[r2SCAN+rVV10] ZrCl4 [P21212]: incompressibility = 20 GPa